Co on Al's site in Al3Zr (I4/mmm) (the 4c Al site, D023 structure) was studied in DFT (PBEsol) (remark: not checked against measurements), where its E_f − E_f,min for Co sites, Al-rich limit bounded by zero native defect formation energy equals 1.03 eV, its E_f − E_f,min for Co sites, Zr-rich limit bounded by zero native defect formation energy equals 0.00 eV and its formation energy above that of the most favorable Co site, for chemical potentials at the middle of their allowed range equals 0.00 eV.